* Zr2NiCu (P21/m): r2SCAN+rVV10 average volume per atom 17 Å3/atom
* La3YBi2Sb2 (Cmmm): PET-OMat-S (machine-learned potential) average volume per atom 35 Å3/atom
* Sr2AgGe2 (C2/m): r2SCAN+D3(BJ) average volume per atom 26 Å3/atom
* InFeTa2O8 (Cm): MACE-MPA-0 (machine-learned potential) average volume per atom 14 Å3/atom